Within TASK, C on Si's site near the interface of SiO2 on Si(001) (3.8 angstroms inside the silicon from interface 1) (remark: one site in one model; shallow levels aren't counted) is found to have a defect charge stable across the Si bandgap of 0.00 e.